DFT results

Ba2HfRuO6 in Fm-3m, +1.5% uniaxial strain along [001] by DFT-HSE06 => magnetic moment per atom 0.2 μ_B/atom
MgCdCo4O6 in Cm by CHGNet 0.3.0 (machine-learned potential) (remark: not the ground state) => shear modulus (VRH average) 20.85 GPa, Hill Young's modulus EH 57.96 GPa, ν_VRH 0.390, polycrystalline longitudinal sound velocity 4.803 km/s, vt (polycrystal) 2.042 km/s, elastic-constant Debye temperature TD 292.6 K
CuAlTe2 in P3m1, +0.5% biaxial strain in the (0001) plane by DFT (LDA) (remark: without LO-TO splitting) => maximum zone-center phonon frequency (no LO-TO splitting) 346 1/cm
YAlN2 in P3m1 by DFT-PBEsol => directionally averaged hole effective mass (harmonic mean) 1.924 m_e
SiGe3C4 in P-43m, +3% biaxial strain in the (111) plane, other dimensions held by DFT-PBEsol => theoretical Eg (direct) 1.499 eV
monoclinic GaAlN2 in Cm, #8, -1% equibiaxial strain in (100) by PET-OMat-S (machine-learned potential) => atomic volume 11 Å³ per atom
hexagonal CoNi4Cu5 in P-6m2, #187 by EAM (force field) => stiffness matrix element C44 47.59 GPa, ν_VRH 0.285, polycrystalline longitudinal sound velocity 4.942 km/s, vt (polycrystal) 2.708 km/s, elastic-constant Debye temperature TD 398.1 K
tetragonal TiZrCrN3 in I4mm, #107 by DFT-HSE06 (remark: doubtful: differences from other cells or methods may come from unequal k-meshes, smearings or other settings) => highest spin magnetic moment among all atomic sites 2.640 Bohr magnetons
orthorhombic TaNbRu2Co2 in Imm2, #44, -1.5% uniaxial strain parallel to [010] by DFT-r2SCAN => atomic volume 14 Å³ per atom
hexagonal Zr4ZnAlC2 in P-6m2, #187 by DFT-PBEsol (remark: doubtful: it includes the strain energy of another functional's geometry) => ΔEf -0.6 eV per atom
orthorhombic HgMg3S2Se2 in Pmm2, #25 by DFT (LDA) (remark: doubtful: it includes the strain energy of another functional's geometry) => ΔEf -1.1 eV per atom
TiSe2, sheet by CHGNet 0.3.0 (machine-learned potential) (remark: without LO-TO splitting) => maximum zone-center phonon frequency (no LO-TO splitting) 236 1/cm